First-principles data

- ordered Y2In1.5Ga0.5Se in Pm: DFT (PBEsol) longitudinal wave velocity of the polycrystalline aggregate 4.368 km s⁻¹, transverse acoustic velocity vT in polycrystalline form 2.474 km s⁻¹, Debye temperature (elastic) 284.0 K
- TaMnIrAl in F-43m: BLYP longitudinal wave velocity of the polycrystalline aggregate 5.293 km s⁻¹, transverse acoustic velocity vT in polycrystalline form 2.892 km s⁻¹, Debye temperature (elastic) 390.5 K
- ordered SrMgAuSi1.5Ge0.5 in C2: DFT (PBEsol) longitudinal wave velocity of the polycrystalline aggregate 4.606 km s⁻¹, transverse acoustic velocity vT in polycrystalline form 2.713 km s⁻¹, Debye temperature (elastic) 328.3 K
- Mg3Zn3S2Te4 in P1: HISS longitudinal wave velocity of the polycrystalline aggregate 4.293 km s⁻¹, transverse acoustic velocity vT in polycrystalline form 2.228 km s⁻¹, Debye temperature (elastic) 246.6 K
- ordered LaAlSe1.5S0.5 in Cm: BEEF-vdW longitudinal wave velocity of the polycrystalline aggregate 4.543 km s⁻¹, transverse acoustic velocity vT in polycrystalline form 2.642 km s⁻¹, Debye temperature (elastic) 298.9 K
- LiCa4P3N6 in Im-3m: SevenNet-0 (machine-learned potential) longitudinal wave velocity of the polycrystalline aggregate 5.742 km s⁻¹, transverse acoustic velocity vT in polycrystalline form 2.707 km s⁻¹, Debye temperature (elastic) 375.9 K
- Sr3La3P3Te2Se in Cm: DFT (PBEsol) longitudinal wave velocity of the polycrystalline aggregate 4.369 km s⁻¹, transverse acoustic velocity vT in polycrystalline form 2.529 km s⁻¹, Debye temperature (elastic) 268.4 K
- AlInGaBAs4 in Pm: PBEsol+D4 longitudinal wave velocity of the polycrystalline aggregate 5.122 km s⁻¹, transverse acoustic velocity vT in polycrystalline form 2.900 km s⁻¹, Debye temperature (elastic) 348.2 K